formula & space group & system & method & remark & result \\
\hline
W2B3 & Imm2 & (100) surface, 4.5-Å-thick slab & N12 & - & density of states within about 0.2 eV of the Fermi energy 0.418 states/eV per atom \\
Mo2WNb3 & Cmmm & (100) surface, 9.0-Å-thick slab & DFT (PBEsol) & - & density of states within about 0.2 eV of the Fermi energy 0.879 states/eV per atom \\
Ba3SnN & P63/mmc & - & r2SCAN meta-GGA & - & density of states within about 0.2 eV of the Fermi energy 0.940 states/eV per atom \\
Mg3Zn2Sn & P4/mmm & - & DFT (PBEsol) & - & density of states within about 0.2 eV of the Fermi energy 0.381 states/eV per atom \\
Ni5Fe & P4/mmm & (101) surface, 11.9-Å-thick slab & SOGGA & - & density of states within about 0.2 eV of the Fermi energy 1.347 states/eV per atom; spin polarization near EF -74.43 %; largest on-site spin moment 2.789 μ_B \\
Bi2AuPtBa & P2_1/m & - & BLYP & - & density of states within about 0.2 eV of the Fermi energy 0.387 states/eV per atom \\
Ag2Te3 & Immm & (010) surface, 4.3-Å-thick slab & MS-PBEl & - & density of states within about 0.2 eV of the Fermi energy 0.451 states/eV per atom \\
Co3Ta2Si & P6_3/mmc & (10-10) surface, 12.5-Å-thick slab & HSE06 hybrid DFT & - & density of states within about 0.2 eV of the Fermi energy 0.640 states/eV per atom \\
Nb2Ta4C5 & C2/m & (110) surface, 4.5-Å-thick slab & r2SCAN meta-GGA & - & density of states within about 0.2 eV of the Fermi energy 0.682 states/eV per atom \\
Co2PdNi6 & C2/m & (001) surface, 14.2 Å film & r2SCAN meta-GGA & - & density of states within about 0.2 eV of the Fermi energy 1.060 states/eV per atom; spin polarization near EF -74.01 %; largest on-site spin moment 2.043 μ_B \\
Hf2PSe2 & R-3m & sheet, 2 layers & OFR2 & - & density of states within about 0.2 eV of the Fermi energy 0.313 states/eV per atom \\
GaZnRhIr & F-43m & (110) surface, 8.5-Å-thick slab & DFT (PBEsol) & doubtful & density of states within about 0.2 eV of the Fermi energy 0.556 states/eV per atom \\
TaHf2C2N & P3m1 & (11-20) surface, 8.0-Å-thick slab & r2SCAN meta-GGA & - & density of states within about 0.2 eV of the Fermi energy 0.365 states/eV per atom \\
Zn2Ca2Sr & - & film, in (100) orientation,, thickness ≈ 9 Å, indices referred to the ordered cell, Ba substituted for the outermost Ca & DFT (PBEsol) & doubtful & density of states within about 0.2 eV of the Fermi energy 1.029 states/eV per atom \\
Cr4Mo2V3 & P-3m1 & (10-10) surface, 3.6-Å-thick slab & HSE06 hybrid DFT & - & density of states within about 0.2 eV of the Fermi energy 0.646 states/eV per atom \\
AlCo3Si5 & C2/c & (110) surface, 9.7-Å-thick slab & DFT (PBEsol) & - & density of states within about 0.2 eV of the Fermi energy 0.597 states/eV per atom \\
Fe2CaSiP & I4mm & - & WC & - & density of states within about 0.2 eV of the Fermi energy 0.801 states/eV per atom \\
HgGeSe & P3m1 & - & r2SCAN meta-GGA & - & density of states within about 0.2 eV of the Fermi energy 0.213 states/eV per atom; avg. Fermi velocity vF 7.629 10⁵ m/s \\
GaCo3 & - & film, in (100) orientation,, thickness ~7 Å, Sn replacing the outermost Ga atoms & r2SCAN meta-GGA & - & density of states within about 0.2 eV of the Fermi energy 0.636 states/eV per atom; spin polarization near EF -56.07 %; largest on-site spin moment 1.875 μ_B \\
Cu2Au3 & - & film, in (001) orientation,, ~13 Å thick ({111} of the parent tetragonal lattice) & vdW-DF3-opt2 & doubtful & density of states within about 0.2 eV of the Fermi energy 0.309 states/eV per atom \\
Fe2LaSi & R3m & - & DFT (PBEsol) & - & density of states within about 0.2 eV of the Fermi energy 0.901 states/eV per atom; avg. Fermi velocity vF 2.417 10⁵ m/s; spin polarization near EF 8.28 %; modulus of rigidity (Hill average) 52.63 GPa; modulus of elasticity (Hill average) 136.1 GPa; elastic tensor component C11 212.1 GPa \\
TiZrN2 & P-3m1 & (10-10) surface, 6.3-Å-thick slab & r2SCAN meta-GGA & doubtful & density of states within about 0.2 eV of the Fermi energy 0.461 states/eV per atom \\
Co4RuSi5 & P4/mmm & - & r2SCAN meta-GGA & - & density of states within about 0.2 eV of the Fermi energy 0.526 states/eV per atom; modulus of rigidity (Hill average) 73.55 GPa; modulus of elasticity (Hill average) 201.4 GPa; elastic tensor component C11 330.9 GPa; elastic tensor component C12 251.1 GPa; elastic tensor component C13 173.3 GPa \\
AlIrLu & P-62m & (10-10) surface, 6.0-Å-thick slab & r2SCAN+SOC & doubtful & density of states within about 0.2 eV of the Fermi energy 0.501 states/eV per atom \\
Mn2FeCo & I-4m2 & (100) surface, 3.5 Å film & DFT (PBEsol) & doubtful & density of states within about 0.2 eV of the Fermi energy 0.968 states/eV per atom; largest on-site spin moment 3.765 μ_B \\
In3Rh2Sc3 & P-62m & - & HSE06 hybrid DFT & doubtful: the k-mesh, or the interpolation on it, may be too coarse & density of states within about 0.2 eV of the Fermi energy 0.680 states/eV per atom \\
Mg2Rh3In & Cmmm & - & r2SCAN meta-GGA & - & density of states within about 0.2 eV of the Fermi energy 0.371 states/eV per atom \\
CuRhScSi2 & I-4m2 & (100) surface, 5.7-Å-thick slab & HSE06 hybrid DFT & - & density of states within about 0.2 eV of the Fermi energy 0.609 states/eV per atom \\
Ga2Zn2Au7 & Imm2 & (010) surface, 18.5-Å-thick slab & BEEF-vdW & - & density of states within about 0.2 eV of the Fermi energy 0.297 states/eV per atom \\
InPd & C2/m & (100) surface, 6.6-Å-thick slab & DFT (PBEsol) & doubtful & density of states within about 0.2 eV of the Fermi energy 0.393 states/eV per atom \\
Cu2Pt3 & P4/m & (110) surface, 4.3-Å-thick slab & rev-vdW-DF2 & - & density of states within about 0.2 eV of the Fermi energy 1.138 states/eV per atom \\
Bi3S4 & R-3m & - & rVV10 & - & density of states within about 0.2 eV of the Fermi energy 0.360 states/eV per atom; elastic tensor component C11 57.84 GPa; elastic tensor component C12 62.41 GPa; elastic tensor component C13 28.34 GPa; elastic tensor component C33 39.51 GPa; elastic tensor component C44 18.77 GPa \\